First-principles data

crystal & space group & method & average distance from the In site to its 4 nearest neighbors [angstrom] \\
\hline
YInAlN3 & No. 4 & PBE & 2.194 \\
Y2InVO7 & No. 8 & PBEsol & 2.051 \\